DFT results

r²SCAN+rVV10 predicts that a (01-11)-oriented surface of trigonal AuSn2 (P-3m1, #164) has a workfunction of 4.39 eV.
r²SCAN predicts that a (10-12)-oriented surface of hexagonal Ti2InP (P63/mmc, #194) has a workfunction of 3.57 eV.